| compound | symmetry | system | method | remark | result |
|---|---|---|---|---|---|
| Cs2Ag2ZrS3Se | P1 | chlorine-for-sulfur substitution (Cl_S) (site 1 of 3), 1 out of 12 | GGA-PBEsol | - | net spin moment of the cell 1 μB; largest spin moment on one atom 0.226 μB |
| LiF2H | P6_3/mmc | neutral hydrogen interstitial (H_i), supercell of 32 atoms | r²SCAN | - | net spin moment of the cell 1 μB |
| NaLiS | P4/nmm | lead-for-sodium substitution (Pb_Na), Pb doping level: 25% | r²SCAN | - | net spin moment of the cell 1 μB; largest spin moment on one atom 0.344 μB |
| Ba2Ta2O7 | Cmcm | neutral barium-site vacancy (V_Ba) (12-fold site), supercell of 44 atoms | vdW-DF-cx | doubtful: the moment doesn't fit the electron count, so bands are partly filled on this k-mesh | net spin moment of the cell 1.063 μB; largest spin moment on one atom 0.100 μB |
| TaW2S4Se2 | - | V substituting for Ta in a sheet, 1 in 5 | GGA-PBEsol | doubtful | net spin moment of the cell 0.791 μB |
| Cd2HgS3 | Cm | Cu substituting for Cd (site 4 of 4), 1 in 12 | HSE | doubtful | net spin moment of the cell 1 μB |
| TiS2I2 | - | V substituting for Ti in a sheet, 1 in 8 | r²SCAN+D3(BJ) | - | net spin moment of the cell 1 μB; largest spin moment on one atom 1.205 μB |
| Fr2GeAs2 | C2/c | neutral arsenic-site vacancy (V_As), supercell of 30 atoms | GGA-PBEsol | - | net spin moment of the cell 1 μB; largest spin moment on one atom 0.127 μB |
| 3R-CuAlO2 | - | cobalt-for-copper substitution (Co_Cu), 1 out of 16 | MS1 | - | net spin moment of the cell 2 μB; largest spin moment on one atom 1.950 μB |
| Cs2LiMnH6 | P-3 | neutral Mn interstitial, 30-atom cell | EV93 | - | net spin moment of the cell 8.998 μB; largest spin moment on one atom 3.698 μB |
| wurtzite InAs | P6_3mc | chromium-for-indium substitution (Cr_In), 1 out of 18 | HSE | - | net spin moment of the cell 3 μB; largest spin moment on one atom 3.401 μB |
| NaIrS2 | R-3m | arsenic-for-sulfur substitution (As_S), 1 out of 26 | r²SCAN+rVV10 | - | net spin moment of the cell 0.994 μB; largest spin moment on one atom 0.142 μB |